Simulation summary

| Formula | Symmetry | Method | Result |
|---|---|---|---|
| Mg2HgZn2Te5 | R3m | PET-OMAD-S (machine-learned potential) | lowest zone-centre optic mode frequency (negative when imaginary) 15.55 cm⁻¹ |
| VOsPt2 | P4/mmm | r2SCAN | lowest zone-centre optic mode frequency (negative when imaginary) 105.0 cm⁻¹ |
| AgNi2In | P63/mmc | PBEsol | lowest zone-centre optic mode frequency (negative when imaginary) 70.63 cm⁻¹; phonon-limited basal-plane resistivity at 300 K 13.54 micro-ohm cm; phonon-induced electrical resistivity in the c direction at 300 K 12.09 micro-ohm cm; EPC constant λ 0.312; electronic mean free path at T = 300 K 8.277 nm |
| MgCdZn3O5 | Imm2 | PET-MAD-S 1.6 (machine-learned potential) | lowest zone-centre optic mode frequency (negative when imaginary) 63.27 cm⁻¹; average κL at 300 K 19.99 W/(m K); κl,avg (300 K, no isotope scattering) 21.41 W/(m K) |